DFT results

Formula & Symmetry & Theory & V/N [Å³/atom] \\
\hline
orthorhombic In3Ag2Au & Fmm2 & MACE-MPA-0 (machine-learned potential) & 22.0 \\